Computed values

the reaction Rh(CH3CH(CH2)CH3)Cl2* → RhCl2* + CH3CH(CH2)CH3* on Al/Rh-terminated RhAl(110) by rev-vdW-DF2 (remark: this method puts whole depositions too far uphill) => surface reaction energy ΔE, each adsorbate in its own cell -0.16 eV
TaI3(ads) → TaI2(ads) + I(ads) on Al-terminated Al3Ta(110) by r2SCAN+rVV10//rev-vdW-DF2 (remark: this method puts whole depositions too far uphill) => surface reaction energy ΔE, each adsorbate in its own cell 0.00 eV
the reaction MoO2(acac)2* + O* → MoO2(acac)* + CH3C(O)2CHC(CH3)O* on Mo(321), acac: acetylacetonate by optB88-vdW//rev-vdW-DF2 (remark: this method puts whole depositions too far uphill) => surface reaction energy ΔE, each adsorbate in its own cell -0.98 eV
amorphous Si44O66 cell representing SiOₓ at x = 1.5, reaction Si-O + H2O → Si-OH + H-O of one molecule with one Si-O bond, single typical site: bond length 1.6 Å, Si under attack with 4 O neighbors, departing O with 2 Si neighbors and a bond angle of 156° by r2SCAN+rVV10 (remark: this method missed its lab check on reaction energies; the glass is a bond-switching model; the attacked bond doesn't fully break) => reaction energy relative to the gas-phase molecule and the pristine glass (negative = exothermic) 0.35 eV
the reaction HCHO* → HCO* + H* on Si-terminated NbSi2(10-12) by rev-vdW-DF2 (remark: not checked against measurements; the surface itself rearranges) => surface reaction energy ΔE, each adsorbate in its own cell 0.24 eV
the reaction Ru(CH3CH(CH2)CH3)F4* + H* → RuF4* + CH3CH(CH3)CH3* on Al-terminated RuAl(100) by RPBE//rev-vdW-DF2 (remark: this method puts whole depositions too far uphill) => surface reaction energy ΔE, each adsorbate in its own cell -0.42 eV
step MoI4* + H* → MoI3* + HI* on the Si-terminated (112) facet of the tetragonal phase of MoSi2 by r2SCAN+rVV10//rev-vdW-DF2 (remark: this method puts whole depositions too far uphill) => surface reaction energy ΔE, each adsorbate in its own cell 0.03 eV
Si(100) 2×1 with both atoms of every dimer bearing one H, etch step (*Si)2(*SiH)GeH + F2(g) → (*Si)(*SiH)GeHF + *SiF (F2 breaking the Ge-Si back bond; Ge in place of the reacting Si atom), surface area of 1.18 nm² per cell by rev-vdW-DF2//r2SCAN+rVV10 (remark: not checked against measurements) => reaction energy ΔE_r from the isolated reactants to the product -5.79 eV
amorphous HfO2 with 6.7 OH per nm², reaction MoO2Cl2 → MoO2Cl* + Cl*, 1.19 nm² cell by ωB97M-V//r2SCAN+rVV10 (remark: not checked against measurements; one patch of a glass that a learned potential made; other bonds change too) => final-state energy with products adsorbed, relative to reactants at infinite separation -1.74 eV
decomposition of surface-bound CHCHCHCCCHO to surface-bound CCHCHCCCHO and hydrogen adatom on Ir(211) by r2SCAN+rVV10//rev-vdW-DF2 (remark: not checked against measurements) => surface reaction energy ΔE, each adsorbate in its own cell -0.50 eV
bare W(110) slab, reaction MoF6 → MoF5* + F* at a full inhibitor layer of trimethoxy(propyl)silane (bound by Si(nPr)(OMe)3 → SiC5H13O2* + CH2O* + ½ H2; 2.0 per nm²), less one molecule per cell,, A = 1.48 nm² per cell by r2SCAN+rVV10 (remark: not checked against measurements; other bonds change too; the reference layer relaxed to a lower form) => final-state energy with products adsorbed, relative to reactants at infinite separation -4.95 eV
surface step SiClF3(ads) → SiF3(ads) + Cl(ads) on CsCl-structured RuSi(110) with mixed Ru/Si termination by rev-vdW-DF2 (remark: not checked against measurements) => surface reaction energy ΔE, each adsorbate in its own cell -0.70 eV